tetragonal La2Pt2Pd2P3 (space group I-4m2, #119) by TASK => density of states within about 0.2 eV of the Fermi level 0.197 states/eV per atom